Simulation summary

With HSE06 hybrid DFT, we obtain for zinc-blende GaP [F-43m] a net moment of 0.00 μB/atom.
With r2SCAN+rVV10, we obtain for RuLaP [P4/nmm] a net moment of 0.00 μB/atom.
With r2SCAN+U, we obtain for MoNbNaO6 [Ima2] a net moment of 0.00 μB/atom.
Calculations on PbSe3 [I4/mcm] with r2SCAN+rVV10 yield a net moment of 0.00 μB/atom.
Calculations on ReWSi3 [P4/nmm] with r2SCAN meta-GGA yield a net moment of 0.00 μB/atom.
With r2SCAN meta-GGA, we obtain for Al4SrLiO6N [P31c] a net moment of 0.00 μB/atom.
Calculations on ZrTeO4 [P21/c] with r2SCAN+rVV10 yield a net moment of 0.00 μB/atom.
Calculations on GaAlO3 [Pna21] with r2SCAN meta-GGA yield a net moment of 0.00 μB/atom.
With r2SCAN meta-GGA, we obtain for TiIn4Ge3O14 [P21/m] a net moment of 0.00 μB/atom.
With r2SCAN meta-GGA, we obtain for DyCuSi [P63/mmc] (remark: 4f moments left out) a net moment of 0.00 μB/atom.
Calculations on Na2SiO4H2 [C2] with r2SCAN meta-GGA yield a net moment of 0.00 μB/atom.
Calculations on ZnSb2O6 [P42/mnm] with r2SCAN+rVV10 yield a net moment of 0.00 μB/atom.
Calculations on Fe2ErSi2 [I4/mmm] with r2SCAN meta-GGA (remark: 4f moments left out) yield a net moment of 0.99 μB/atom.
Calculations on Os2ThSiC [Cmcm] with r2SCAN meta-GGA yield a net moment of 0.00 μB/atom.
Calculations on TaScSr2O6 [P21/c] with r2SCAN meta-GGA yield a net moment of 0.00 μB/atom.
With DFT (PBE), we obtain for Pt3Ti [Pmmn] a net moment of 0.00 μB/atom.
Calculations on AlTi4Ge7 [I-4m2] with r2SCAN meta-GGA yield a net moment of 0.00 μB/atom.
Calculations on ZrYSi2 [P21/m] with r2SCAN meta-GGA yield a net moment of 0.00 μB/atom.
With r2SCAN+rVV10, we obtain for Ac2O2Te [I4/mmm] a net moment of 0.00 μB/atom.
With r2SCAN meta-GGA, we obtain for CdPd2La2 [P4/mbm] a net moment of 0.00 μB/atom.
With r2SCAN meta-GGA, we obtain for AlCu4La [Cmmm] a net moment of 0.00 μB/atom.
With DFT (PBEsol), we obtain for LaNdPt2CdSnGe2 [Immm] (remark: 4f moments left out) a net moment of 0.00 μB/atom.
With HSE06 hybrid DFT, we obtain for Li2HfO3 [C2/c] a net moment of 0.00 μB/atom.
Calculations on Hf2La2O7 pyrochlore with r2SCAN meta-GGA yield a net moment of 0.00 μB/atom.